Calculated properties

Fe7Ga (I4/mmm) | r2SCAN+DMFT at 600 K with a fixed double counting | proportion of states on the magnetic ions at the poorer edge of the DMFT band gap, defined as 0 if the gap is absent or set by a broad band: 0.00 % | average long-lived magnetic moment of the Fe atoms from DMFT: 1.63 Bohr magnetons
PrCo2B2 (I4/mmm) | r2SCAN | formation energy from the elements: -0.4 eV atom⁻¹
CrReOF5·4H2O (P21), (100) slab | r2SCAN+U+rVV10 | surface energy: 0.6 J/m²
Ag2GaBSe4 (P1) | r2SCAN+rVV10 | cell volume per atom: 21 A^3/atom
Ag2MnSiSe4 (Pc) | r2SCAN | incompressibility: 52 GPa
Ba3(AsO4)2 (R-3m) | diffusion Monte Carlo on cohesion (with LDA's fixed nodes, against r2SCAN+rVV10) | change in cohesive energy on going from DFT to diffusion QMC: -0.14 eV atom⁻¹
BaN2 (C2/c), (111) slab | r2SCAN | surface energy: 0.4 J/m²
Ni4Au2Si7 (P-4m2) | the RPA on the bulk modulus (on r2SCAN's orbitals) | B0 (RPA): 128 GPa